Calculated properties

At the HSE06 level, Cu2DyO4Tb (P-3m1) (remark: 4f levels left out) shows a computed direct band gap of 4.02 eV.

According to HSE06, C13H13ClN2O (P-1) has a computed direct band gap of 2.54 eV and a computed Eg (with SOC) of 2.45 eV.

According to HSE06, Br5KLiNp (C2/c) has a computed direct band gap of 3.62 eV.

At the HSE06 level, CoCs5O5RbZn (Cm) shows a computed direct band gap of 2.63 eV.

According to HSE06, La5O12Pd2 (C2/m) has a computed direct band gap of 0.37 eV.

According to r²SCAN+rVV10, CsTbCdCl6 (P312) (remark: 4f levels left out) has a computed direct band gap of 4.83 eV.

At the HSE06 level, BeCl3Na (P-1) shows a computed direct band gap of 7.15 eV and a computed Eg (with SOC) of 7.09 eV.

At the HSE06 level, Ca2AgO2(AsO4) (Cmc21) shows a computed direct band gap of 2.96 eV and a computed Eg (with SOC) of 2.77 eV.

According to HSE06, Cs2NaCmF6 (Fm-3m) has a computed direct band gap of 6.49 eV and a computed Eg (with SOC) of 5.76 eV.

According to HSE06, Nb2O7Rb2Yb (I4/mmm) has a computed direct band gap of 0.29 eV.

At the r²SCAN level, BaMg2MnH8 (P-3m1) shows a computed direct band gap of 1.25 eV.

At the HSE06 level, BaLa2CrN4 (Cmcm) shows a computed direct band gap of 0.31 eV.

According to HSE06, AgO8PtS2 (C2/m) has a computed direct band gap of 2.68 eV.

According to GW (G0W0@r²SCAN), tetragonal perovskite NO2SrTa has a computed direct band gap of 2.16 eV, a quasiparticle weight at the valence band maximum of 0.76, a CBM quasiparticle weight Z of 0.79, a computed Eg (with SOC) of 2.07 eV and a computed SOC-corrected minimum direct gap of 2.07 eV. Measurements on NO2SrTa (I4/mcm) find a band gap of 2.1 eV and an optical gap of 2.1 eV (perovskite, powder, from absorption onset wavelength, diffuse reflectance).

According to HSE06, MgMnO6Te (P312) has a computed direct band gap of 4.10 eV and a computed Eg (with SOC) of 3.87 eV.

At the r²SCAN level, CeNpS4 (P4/mmm) shows a computed direct band gap of 0.95 eV and a computed Eg (with SOC) of 0.80 eV.